Calculations on the reaction MoCl5* → MoCl4* + Cl* on Mo(321) precovered with 7.2 CH3 per nm² (1.11 nm² cell) with rev-vdW-DF2 (remark: this method missed its lab check on clean surfaces' barriers; the layer rearranges into a higher form than its reference, and a lower one may exist; the search may have missed a lower arrangement of the layer; the clean surface's value is doubtful) yield a difference in gas-referenced transition-state energy between the covered and clean surfaces (covered − clean) of 4.50 eV. With RPBE//rev-vdW-DF2, we obtain for the reaction Rh(MeCp)(chd)* + O* → Rh(cyclo[CH2CHCHCHCHCH])(MeCp)* + OH* on Rh(211) precovered with 7.9 O per nm² (1.78 nm² cell, chd: 1,3-cyclohexadiene) (remark: the layer rearranges into a higher form than its reference, and a lower one may exist; it binds differently on the clean surface; the clean surface's cell may differ in width) a difference in gas-referenced transition-state energy between the covered and clean surfaces (covered − clean) of 3.35 eV. With RPBE//rev-vdW-DF2, we obtain for the surface reaction CH3OH* → CH3* + OH* on Ru(10-15) precovered with 1.8 (Cp)/nm² (A = 1.69 nm²) (remark: the clean surface was searched harder than the layer; the clean surface's cell may differ in width) a difference in gas-referenced transition-state energy between the covered and clean surfaces (covered − clean) of 0.55 eV. With rev-vdW-DF2, we obtain for the reaction Ir(acac)3* → Ir(acac)2* + acac* on Ir(111) predosed with 3.1 C2H5 per nm² (1.61 nm² cell, acac: acetylacetonate) (remark: this method missed its lab check on clean surfaces' barriers; the clean surface was searched harder than the layer; DFT didn't follow the whole path; the clean surface's value is doubtful) a difference in gas-referenced transition-state energy between the covered and clean surfaces (covered − clean) of 1.03 eV. With r2SCAN+rVV10//rev-vdW-DF2, we obtain for the reaction H2O* + O* → 2 OH* on Ni/Si-terminated NiSi(111) precovered with 13.0 O per nm² (A = 1.16 nm²) (remark: the same calculation in rev-vdW-DF2 missed its lab check on clean surfaces' barriers; the layer has a lower arrangement that the search missed; the surface itself rearranges; the layer rearranges into a lower form than its reference; may include a further rebuilding of the surface; the top lies below the separated reactants or products) a difference in gas-referenced transition-state energy between the covered and clean surfaces (covered − clean) of -2.36 eV. With optB88-vdW//rev-vdW-DF2, we obtain for the reaction H2* + O* → OH* + H* on Si-terminated Mo3Si(110) precovered with 14.8 O per nm² (A = 1.35 nm²) (remark: the same calculation in rev-vdW-DF2 missed its lab check on clean surfaces' barriers; the layer has a lower arrangement that the search missed; the surface itself rearranges) a difference in gas-referenced transition-state energy between the covered and clean surfaces (covered − clean) of -0.59 eV. Calculations on SiH3N(CH3)2(ads) → SiH2N(CH3)2(ads) + H(ads) on WSi2(112) (tetragonal, Si termination, W precoverage 18.5 nm⁻²) (A = 1.24 nm²) with rev-vdW-DF2 (remark: this method missed its lab check on clean surfaces' barriers; the saddle has no imaginary mode on a rigid slab; the layer is metastable; it binds differently on the clean surface) yield a difference in gas-referenced transition-state energy between the covered and clean surfaces (covered − clean) of -2.80 eV. Calculations on the surface step Si3H8* → SiH3SiH2* + SiH3* on Si-terminated tetragonal MoSi2(112) with a preadsorbed C6H6 coverage of 1.8 nm⁻² (A = 1.65 nm²) with rev-vdW-DF2 (remark: this method missed its lab check on clean surfaces' barriers; only an estimate, as no saddle converged; the clean surface's cell may differ in width) yield a difference in gas-referenced transition-state energy between the covered and clean surfaces (covered − clean) of 0.21 eV. Calculations on the reaction Ni(CO)4* → Ni(CO)3* + CO* on Al/Ni-terminated NiAl(110) precovered with 10.7 H per nm² (A = 0.94 nm²) with r2SCAN+rVV10//rev-vdW-DF2 (remark: the same calculation in rev-vdW-DF2 missed its lab check on clean surfaces' barriers; the saddle has no imaginary mode on a rigid slab; the layer rearranges into a higher form than its reference, and a lower one may exist; the clean surface was searched harder than the layer; the clean surface's value is doubtful) yield a difference in gas-referenced transition-state energy between the covered and clean surfaces (covered − clean) of 1.54 eV. With RPBE//rev-vdW-DF2, we obtain for Al(CH3)2Cl* → Al(CH3)2* + Cl* on Br-precovered, Al-terminated Al3Ti(110) (8.6 Br/nm²) (A = 1.4 nm²) (remark: the layer has a lower arrangement that the search missed; the surface itself rearranges; counts from the reactant's rearranged layer; the top may be too high, as its layer is in a higher form than the reactant's; may include a further rebuilding of the surface; it binds differently on the clean surface; the clean surface's value is doubtful) a difference in gas-referenced transition-state energy between the covered and clean surfaces (covered − clean) of 2.41 eV. With r2SCAN+rVV10//rev-vdW-DF2, we obtain for SiH3Cl* dissociation to SiH2Cl* + H* on the Ru/Si termination of CsCl-type RuSi(110), O-precovered at 13.4 nm⁻² (A = 0.97 nm²) (remark: the same calculation in rev-vdW-DF2 missed its lab check on clean surfaces' barriers; the layer has a lower arrangement that the search missed; the surface itself rearranges; counts from the reactant's rearranged layer; may include a further rebuilding of the surface; it binds differently on the clean surface) a difference in gas-referenced transition-state energy between the covered and clean surfaces (covered − clean) of 2.64 eV. Calculations on the reaction SiI3* → SiI2* + I* on Ni-terminated δ-Ni2Si(100) (axes b < a < c) precovered with 13.4 Si per nm² (A = 1.05 nm²) with r2SCAN+rVV10//rev-vdW-DF2 (remark: the same calculation in rev-vdW-DF2 missed its lab check on clean surfaces' barriers; the surface itself rearranges; the clean surface's value is doubtful) yield a difference in gas-referenced transition-state energy between the covered and clean surfaces (covered − clean) of 1.90 eV.